| Formula | Symmetry | Case | Functional | Remark | Result |
|---|---|---|---|---|---|
| YPtAg2 | I4/mmm, #139 | neutral Pt-on-Y antisite (Pt_Y), 36-atom supercell, referenced to the pure elements | hybrid DFT (HSE06) | doubtful: it includes the strain energy of another functional's geometry | defect formation energy 3.02 eV |
| Na2UI6 | R-3 | sheet, 1 layer | LDA+U | - | largest single-site spin moment (m_max) 2.012 Bohr magnetons |
| mercuric tellurite | P-1, #2 | Ga substituting for Hg (Ga_Hg) (5-fold site), 1 out of 8 | DD-RSH-CAM | - | calculated widest gap in the density of states around EF 1.870 eV; calculated gap between the highest occupied and lowest unoccupied levels 1.679 eV; total spin moment per cell 1 Bohr magnetons; largest single-site spin moment (m_max) 0.183 Bohr magnetons |
| Y4Ag3Zn | P4/mmm | - | DFT (PBEsol) | - | softest optical mode frequency at q = 0 (negative if unstable) 53.84 1/cm |
| Cs2Pd3S4 | Fmmm | - | PET-OMat-S (machine-learned potential) | - | heat of formation -0.78 eV per atom |
| TiZnIn2 | P4/mmm, #123 | - | DFT (LDA) | - | electronic density of states near the Fermi level (within about 0.4 eV) 0.440 states/eV per atom |
| thortveitite-type dicalcium diarsenate | C2/m, #12 | P substituting for As (P_As), 1 out of 6 | DFT (r2SCAN) | doubtful: two programs disagree under PBEsol | substitution energy -3.86 eV |
| vanadium(IV) carbide | P-6m2, #187 | - | hybrid DFT (HSE06) | - | electronic density of states near the Fermi level (within about 0.4 eV) 0.202 states/eV per atom; spin polarisation near the Fermi level 20.51 %; largest single-site spin moment (m_max) 0.911 Bohr magnetons |
| LuCuSrSe3 | Cmcm | - | DFT (LDA) | doubtful: it includes the strain energy of another functional's geometry | heat of formation -1.55 eV per atom |
| Tl2ReCl2Br4 | C2/m | (110) surface, 11.5 Å film | PBEsol+SOC | not the ground state | largest single-site spin moment (m_max) 2.153 Bohr magnetons; largest magnitude of the atomic orbital moment μL 0.042 Bohr magnetons |
| BaCdBiF | - | (100)-oriented film, approximately 9 Å thick, indexed in the ordered unit cell, with Sb on the outermost Bi sites | hybrid DFT (HSE06) | - | calculated direct band gap 1.147 eV |
| zircon-type LuVO4 | I41/amd | Cd substituting for V, 1 in 6 | r2SCAN+D3(BJ)-ATM | - | total spin moment per cell 3 Bohr magnetons; largest single-site spin moment (m_max) 0.564 Bohr magnetons |